DFT results

zinc-blende GaAs, O-on-As substitution complexed with As on the Ga site, charge 0, spin 1/2, about C3v symmetry, nucleus: Ga with 4 As at 2.45 to 2.46 Å, 11.96 Å from the atom with the most spin, mean of 3 alike / r2SCAN on HSE06 geometries (remark: this charge is never the stable one; the cell is far too small for this state; rough, as it's sensitive to the k-mesh; the isotropic part lacks core polarization; in a test radical the isotropic part was over 25% off the all-electron value) / isotropic ⁶⁹Ga hyperfine coupling a 60.2 MHz / axial ⁶⁹Ga hyperfine coupling b (A∥ = a + 2b) 0.58 MHz
β-Ga<sub>2</sub>O<sub>3</sub> in No. 12, Hf-on-Ga substitution complexed with a Be-on-Ga substitution, charge +1, spin 1/2, on the Ga site with 4 O at a mean 1.84 Å and the Ga site with 6 O at a mean 2.00 Å, about C1 symmetry, nucleus: Ga with 4 O at 1.83 to 1.88 Å, 3.35 Å from the atom with the most spin / DD-PBE0 on HSE06 geometries (remark: the isotropic part lacks core polarization) / isotropic ⁶⁹Ga hyperfine coupling a -3.04 MHz / axial ⁶⁹Ga hyperfine coupling b (A∥ = a + 2b) 0.42 MHz
α-GaN, Sr-on-Ga substitution, charge +1, spin 1, about Cs symmetry, nucleus: Ga with 4 N at 1.91 to 1.99 Å, 1.99 Å from the atom with the most spin, mean of 2 alike / DD-PBE0 on HSE06 geometries (remark: the isotropic part lacks core polarization) / isotropic ⁶⁹Ga hyperfine coupling a -35.0 MHz / axial ⁶⁹Ga hyperfine coupling b (A∥ = a + 2b) -1.08 MHz
wurtzite AlN, Li-on-Al substitution complexed with a Ga-on-Al substitution, charge 0, spin 1, about Cs symmetry, nucleus: Ga with 4 N at 1.92 to 1.95 Å, part of the defect, 3.17 Å from the atom with the most spin / PBEsol on HSE06 geometries (remark: the isotropic part lacks core polarization) / isotropic ⁶⁹Ga hyperfine coupling a -33.8 MHz / axial ⁶⁹Ga hyperfine coupling b (A∥ = a + 2b) -1.25 MHz
diamond cubic Si, Te at a substitutional site complexed with Ga at a substitutional site, charge 0, spin 1/2, about C3v symmetry, nucleus: Ga with 3 Si at 2.37 Å and 1 Te at 2.72 Å, part of the defect, 4.32 Å from the atom with the most spin / DD-PBE0 on HSE06 geometries (remark: the cell is far too small for this state; sensitive to the k-mesh; the isotropic part lacks core polarization) / isotropic ⁶⁹Ga hyperfine coupling a 17.3 MHz / axial ⁶⁹Ga hyperfine coupling b (A∥ = a + 2b) 3.62 MHz
argutite (GeO<sub>2</sub>), O monovacancy complexed with a Ga-on-Ge substitution, charge 0, spin 1/2, about Cs symmetry, nucleus: Ga with 5 O at 1.86 to 1.95 Å, part of the defect, 2.95 Å from the atom with the most spin / hybrid DFT (HSE06) (remark: this charge is never the stable one; the isotropic part lacks core polarization) / isotropic ⁶⁹Ga hyperfine coupling a 156 MHz / axial ⁶⁹Ga hyperfine coupling b (A∥ = a + 2b) 9.63 MHz
zinc-blende GaP in No. 216, Si-on-P substitution, charge 0, spin 1/2, about Cs symmetry, nucleus: Ga with 3 P at 2.35 to 2.39 Å and 1 Si at 2.37 Å, 2.37 Å from the atom with the most spin, mean of 2 alike / hybrid DFT (HSE06) (remark: probably depends on the cell's size; sensitive to the k-mesh; the isotropic part lacks core polarization) / isotropic ⁶⁹Ga hyperfine coupling a -20.0 MHz / axial ⁶⁹Ga hyperfine coupling b (A∥ = a + 2b) 6.88 MHz
bixbyite In<sub>2</sub>O<sub>3</sub>, Mo-on-In substitution complexed with a Ga-on-In substitution, charge +2, spin 1/2, on the In site with 6 O at a mean 2.19 Å and the In site with 6 O at a mean 2.19 Å, about C1 symmetry, nucleus: Ga with 5 O at 1.89 to 2.10 Å, part of the defect, 3.51 Å from the atom with the most spin / hybrid DFT (HSE06) (remark: the isotropic part lacks core polarization) / isotropic ⁶⁹Ga hyperfine coupling a 12.8 MHz / axial ⁶⁹Ga hyperfine coupling b (A∥ = a + 2b) 0.55 MHz